{"formula": "charge-compensated La/Ce co-doped polar orthorhombic HfO2 (Pca2_1) with La on 12.5% and Ce on 6.25% of cation sites and vacancies on 3.12% of O sites", "case": "zero external stress, random alloy modelled by one Hf26La4Ce2O62 SQS", "xc": "r²SCAN+rVV10", "remark": "not checked against measurements; the polar phase is strongly distorted", "lattice constant a [Å]": 5.266, "lattice constant b [Å]": 5.150, "lattice constant c [Å]": 5.154}
{"formula": "Ru(CO)4 adsorbed on H-precovered Ru(0001) with 3.9 H atoms per nm²", "case": "surface cell area 1.02 nm²", "xc": "rev-vdW-DF2", "remark": "this method missed its lab check on clean surfaces; a ligand is bound by another atom than usual; an adsorbed state may be short-lived; it may split as it lands; the search may have missed a lower arrangement of the layer", "change in adsorption energy from the clean surface (positive if weaker) [eV]": 0.07}
{"formula": "ZnO (wurtzite), Li content 16.7% and Al content 16.7% of cation sites", "case": "zero external stress, random alloy modelled by one Zn32Li8Al8O48 SQS", "xc": "DFT-PBEsol", "remark": "not checked against measurements", "static permittivity perpendicular to c (at fixed strain)": 9.25, "static permittivity along c (at fixed strain)": 10.03}
{"formula": "gas-phase reaction W(iPr)Cl5 → WCl5 + iPr", "xc": "a collision-limit estimate on CCSD(T)//PBE0-D3(BJ)", "remark": "not checked against measurements; spin-orbit coupling is treated only roughly", "log10 of an upper bound on the high-pressure rate constant in s⁻¹ (200 °C)": 10.0, "log10 of an upper bound on the high-pressure rate constant in s⁻¹ (300 °C)": 11.7, "log10 of an upper bound on the high-pressure rate constant in s⁻¹ (400 °C)": 12.8}
{"formula": "sapphire (Al2O3)", "case": "Li interstitial (Li_i)", "xc": "r²SCAN with HSE06 band edges", "remark": "a lower state may be missing", "highest stable charge [e]": 1, "lowest stable charge [e]": 0.00}
{"formula": "low-density amorphous structure of InGaZnO4 at 4.75 grams per cubic centimetre", "case": "Ga atom (bonded to 4 O; 3.26 Å from the defect) at interstitial H (charge +1; as a hydroxyl; nearest metals Zn at 2.4 Å, In at 2.5 Å, Zn at 2.6 Å, Ga at 3.3 Å and Ga at 3.7 Å)", "xc": "HSE06 on r²SCAN geometries", "remark": "such values missed their lab check; a learned potential made the glass", "quadrupole coupling C_Q of ⁷¹Ga [MHz]": 22.4}
{"formula": "sodium–scandium neutral-atom pair in isolation", "case": "lowest electronic state found, interaction energy divided by the bare nuclear Coulomb repulsion", "xc": "scalar-relativistic r²SCAN", "remark": "not checked against measurements", "screening function (0.4 Å apart)": 0.127, "screening function (0.45 Å apart)": 0.103, "screening function (0.5 Å apart)": 0.0837, "screening function (0.6 Å apart)": 0.0565, "screening function (0.7 Å apart)": 0.0402, "screening function (0.8 Å apart)": 0.0301}
{"formula": "a free-standing (11-20) film of 5 cation layers cut from α (corundum, R-3c) Ga2O3", "case": "indexed on a 5.0 × 5.0 × 13.4 Å cell, bare", "xc": "r²SCAN+rVV10", "remark": "not checked against measurements", "spacing between cation layers 1 and 2 (counted from the surface, mean of both faces) [Å]": 2.580, "spacing between cation layers 2 and 3 (counted from the surface, mean of both faces) [Å]": 2.505}